DFT results

TiF₃* → TiF₂* + F* on the Si/Ti-terminated C54-TiSi₂(131) surface (lattice parameters a < b < c) by RPBE//rev-vdW-DF2 (remark: this method puts whole depositions too far uphill) => reaction energy with each species adsorbed separately 0.02 eV
the reaction CH3C(O)CHCCH2* → CH2CCHC(CH2)O* + H* on Al/Ru-terminated RuAl(110) by RPBE//rev-vdW-DF2 (remark: not checked against measurements) => reaction energy with each species adsorbed separately 0.16 eV
Ta(CH₃O)₅(NH)_ad + H_ad → Ta(CH₃O)₄(NH)_ad + CH₃OH_ad on TaN(101̄1) (ε phase, N-terminated) by optB88-vdW//rev-vdW-DF2 (remark: this method puts whole depositions too far uphill) => reaction energy with each species adsorbed separately 0.54 eV
reaction HCOOH* → CHOH* + O* on Ru(101̄5) precovered with 0.6 p-cymene per nm², 1.69 nm² cell, cymene: p-cymene by rev-vdW-DF2 (remark: not checked against measurements; an adsorbed state may be short-lived; the search may have missed a lower arrangement of the layer) => reaction energy with each species adsorbed separately -0.58 eV